First-principles data

crystal & symmetry & system & functional & result \\
\hline
D022 NbAl$_3$ & - & Fe atom occupying a Nb lattice site (FeNb), 1 in 9 & PBEsol & cell parameter a 3.819 angstrom; cell length c 8.495 angstrom; doped-site bond distance d$_{avg}$, averaged over the 12 nearest neighbours 2.772 angstrom; relative change in mean atomic volume -1.072 % \\
Sc3Zr & - & (0001) film, about 8 Å thick & PBEsol & cell parameter a 6.497 angstrom; mean distance to the closest neighbouring atom 3.069 angstrom; thickness t measured between outermost atomic centres 4.943 angstrom \\
Ge3SSeTe & Cm & P substituting for Se, 1 in 4 & PBEsol & cell parameter a 7.030 angstrom; lattice constant b 3.882 angstrom; cell length c 9.588 angstrom; doped-site bond distance d$_{avg}$, averaged over the 6 nearest neighbours 2.649 angstrom; relative change in mean atomic volume -2.603 % \\
tetragonal YPdGa$_2$Al$_4$ & #123 & - & r²SCAN & cell parameter a 4.171 angstrom; cell length c 8.310 angstrom; density 5.086 g cm⁻³; mean distance to the closest neighbouring atom 2.578 angstrom; average distance d$_{avg}$ from Pd to the 8 nearest atoms 2.529 angstrom \\